{"compound": "trigonal Nb₂S₃Se", "space_group": "P3̄m1", "method": "DFT (LDA)", "calculated band gap [eV]": 0.0}
{"compound": "rhombohedral BiSbTe₃", "space_group": "R3m", "system": "+3% [112̄0]/[11̄00] shear strain", "method": "DFT (LDA)", "strain energy Es [meV atom⁻¹]": 2.861, "shear stress component [GPa]": 0.948}